## Mg2MnTi3O8 (space group R-3m)
r2SCAN meta-GGA results
formation enthalpy: -3.00 eV/atom

## HfSnO3(11-20) slab (space group R3m)
r2SCAN meta-GGA results
valence band maximum below the vacuum level: 5.12 eV

## Hf3ZrO8 (space group I-42m)
r2SCAN meta-GGA results
r2SCAN Boltzmann-transport lattice thermal conductivity κ_l along the best-conducting direction at 300 K: 3.27 W/(m K)
κ_lat/α_linear (r2SCAN, 300 K): 0.26 MW/m

## CaCu2O4 (space group I41/a), temperature: 300, grain: 50, mass of: Ca, mass: 63.5
Boltzmann equation in r2SCAN+U, with Ca's mass set to 63.5 results
fraction of κ_L due to wave-like tunneling at 300 K from the r2SCAN+U Boltzmann transport equation with one element's atomic mass altered: 2.19 %
relative contribution of four-phonon processes to the scattering of heat-carrying modes at 300 K, from the r²SCAN+U Boltzmann transport equation with the atomic mass of one element modified: 3.6 %
phonon mean free path at 50% cumulative lattice thermal conductivity at 300 K (BTE, r2SCAN+U, one element's mass changed): 64.4 nm
r²SCAN+U phonon BTE thermal conductivity in the a direction at 300 K with a modified mass for one atomic species: 15.04 W/(m K)
κ_lat,b(300 K) from r²SCAN+U BTE calculations with the mass of one atomic species changed: 15.04 W/(m K)
c-axis lattice thermal conductivity at 300 K from the Boltzmann transport equation in r2SCAN+U with the atomic mass of one element modified: 19.32 W/(m K)

## BaBiCuTe3 (space group Pnma)
HSE06 hybrid DFT results
formation enthalpy: -0.83 eV/atom

## ScZrTc4(10-12) slab (space group P63mc)
r2SCAN meta-GGA results
surface formation energy: 2.57 J m-2

## MgTi2NbN4(021) slab (space group Cmmm)
r2SCAN meta-GGA results
surface formation energy: 1.29 J m-2

## RhIrSe3 (space group R-3), wavelength: 980, thickness: 1500, diameter: 20, bias: 2, gap: HSE06, bands: hse06, electron mobility: 90, hole mobility: 480
HSE06, with r2SCAN's spin-orbit correction results
remark: with an input set by hand
calculated photodiode band gap: 0.62 eV